- C15 LaNi2 in Fd-3m, no. 227, biaxial ε∥ = +0.5%, (111) plane: PBE lowest ω_opt(Γ) (< 0 if imaginary) 95.50 cm⁻¹
- tetragonal BaMnIrAs2 in I-4m2, no. 119: LDA (remark: doubtful: it relaxed to a cell whose proportions differ from the given one's by over 8%) atomic volume 20.0 Å3/atom